Computed values

Within GGA-PBE, fcc Ti is found to have a mean density of states in a window of roughly ±0.2 eV centred on EF of 1.718 states/eV per atom, an average band velocity magnitude at EF of 3.392 10⁵ m/s, a Hill-averaged shear modulus GH of 36.90 GPa, a polycrystalline Young's modulus (Hill) of 99.31 GPa, a C11 of 132.3 GPa and a C12 of 94.82 GPa. As measured, Ti (P63/mmc) has a Young's modulus of 110 GPa (annealed). As measured, Ti (phase not stated) has a shear modulus of 44 GPa (298 K, from measured Young's modulus and Poisson's ratio, impulse excitation).
Within r²SCAN, Hf1 In2 O4 Pb1 in P-3m1 (remark: doubtful: it relaxed to a cell whose proportions differ from the given one's by over 8%) is found to have a mean density of states in a window of roughly ±0.2 eV centred on EF of 0.256 states/eV per atom.
Within r²SCAN, Cd5SeTe4 in I4/mmm is found to have a mean density of states in a window of roughly ±0.2 eV centred on EF of 0.363 states/eV per atom.
Within GGA-PBE, Al1 Si1 Ti3 in Pm-3m is found to have a mean density of states in a window of roughly ±0.2 eV centred on EF of 0.848 states/eV per atom, a Hill-averaged shear modulus GH of 49.60 GPa, a polycrystalline Young's modulus (Hill) of 126.3 GPa, a C11 of 260.1 GPa, a C12 of 9.08 GPa and a C44 of 23.53 GPa.
Mn1 Ru3 in P2/m (lattice fixed to that of MnFe3) was studied in GGA-PBE, where its mean density of states in a window of roughly ±0.2 eV centred on EF equals 1.104 states/eV per atom, its average band velocity magnitude at EF equals 3.271 10⁵ m/s, its spin polarization near the Fermi level equals 22.29 % and its largest single-site spin moment (m_max) equals 1.706 μB.
K1 La1 O6 Ru2 in P4/mmm was studied in GGA-PBEsol, where its mean density of states in a window of roughly ±0.2 eV centred on EF equals 0.716 states/eV per atom.
C3 N1 Zr4 in R-3m ((10-10) biaxial strain, ε = -1.6%) was studied in AM05, where its mean density of states in a window of roughly ±0.2 eV centred on EF equals 0.160 states/eV per atom.
TiPdGe in P-62m was studied in DFT-LDA, where its mean density of states in a window of roughly ±0.2 eV centred on EF equals 0.481 states/eV per atom.